First-principles data

At the DFT (r2SCAN) level, YMg2Au2 [P2_1/m, No. 11] shows a spectral width of the hyperbolic regime of 0.00 eV and a mean ε2 over 800–2500 nm (interband only, no Drude term) of 43.
At the DFT (r2SCAN) level, Y3Pd2Ge4 [C2/m, No. 12] shows a spectral width of the hyperbolic regime of 0.00 eV and a mean ε2 over 800–2500 nm (interband only, no Drude term) of 30.